Simulation summary

At the HSE06 level, a (10-10)-oriented slab of AuBi (~12 Å thick, outermost Bi replaced by Sb) shows a calculated band gap of 0.00 eV.
At the mTASK level, a (110) slab of Mg<sub>2</sub>Nb<sub>2</sub>O<sub>7</sub> in #12 (5.2-Å-thick slab) shows an electron affinity of 2.27 eV.
At the HISS level, the (10-10) surface of YPd2Si in P63/mmc (7.3 Å film) shows a calculated band gap of 0.00 eV.
At the optB88-vdW level, a (10-10) slab of La<sub>6</sub>AlSb<sub>2</sub> in #189 (7.3-Å-thick slab) shows a density of states within about 0.2 eV of the Fermi level of 1.719 states/eV per atom.